Simulation summary

Compound & Symmetry & Case & Theory & Average strain perpendicular to the loading direction [%] \\
\hline
UPSe & P4/nmm, tetragonal & ε_[001] = +2.4%, uniaxial & GGA-PBEsol & -0.672 \\
Ga₂S₃ (gallium(III) sulfide) & I4₁md, tetragonal & ε_[001] = +1%, uniaxial & HSE & 0.049 \\
ScHf₂Fe₉ & R3̄m, rhombohedral & ε_[0001] = -4.5%, uniaxial & GGA-PBEsol & 1.484 \\
Ta8Hg & I4/mmm & +2.4% uniaxial strain along [110] & r²SCAN & -0.759 \\
Mn₂Cl₂BrI & R3m, rhombohedral & ε_[0001] = +1%, uniaxial & r2SCAN+rVV10 & -0.113 \\
wurtzite magnesium selenide & P6₃mc, hexagonal & ε_[112̄0] = -1.5%, uniaxial & HSE & 0.503 \\
Co₃Ni₄ & I4/mmm, tetragonal & ε_[001] = +1.6%, uniaxial & GGA-PBEsol & -0.534 \\
Ru₃Co₂ & I4/mmm, tetragonal & ε_[001] = -1.2%, uniaxial & GGA-PBEsol & 0.422 \\
Gd2MoO2 & I4/mmm & +1% uniaxial strain along [001] & GGA-PBEsol & -0.275 \\
L10 TiRh & - & ε_[001] = +1.5%, uniaxial & r²SCAN & -0.542 \\
LaGa₆Al & P4/mmm, tetragonal & ε_[110] = +1%, uniaxial & r²SCAN & -0.599 \\
Ti₃RuZn₂ & P4/mmm, tetragonal & ε_[001] = +2%, uniaxial & r²SCAN & -0.642 \\
Pb₇Se₃Te₄ & R3̄m, rhombohedral & ε_[0001] = -1.6%, uniaxial & r²SCAN & 0.545 \\
Ga₄NP₃ & P3m1, trigonal & ε_[11̄00] = -1%, uniaxial & r²SCAN & 0.252 \\
hexagonal LiO & P63/mmc & -1.5% uniaxial strain along [1-100] & HSE & 0.320 \\
Rb₂ZnSnTe₄ & I4̄2m, tetragonal & ε_[001] = -1.5%, uniaxial & HSE & 0.253 \\
Sn₂TiO₄ & P4₂/mbc, tetragonal & ε_[110] = -3%, uniaxial & r²SCAN & 0.624 \\
HfNbPtS₆ & P3m1, trigonal & ε_[112̄0] = +2%, uniaxial & r2SCAN+D3(BJ) & -0.515 \\
V2NbGa2 & P4/mbm & -0.8% uniaxial strain along [110] & r²SCAN & 0.232 \\
InCuAl₂O₄ & P6̄m2, hexagonal & ε_[112̄0] = -1.5%, uniaxial & GGA-PBEsol & 0.271 \\
CdZrN2 & I41/amd & +1.5% uniaxial strain along [001] & HSE & -0.394 \\
Fe₂NiB & I4̄, tetragonal & ε_[001] = -0.5%, uniaxial & r²SCAN & 0.128 \\
87R-silicon carbide & - & ε_[11̄00] = +0.75%, uniaxial & HSE & -0.108 \\
CuInSn2O6 & R3 & -1% uniaxial strain along [11-20] & r²SCAN & 0.381 \\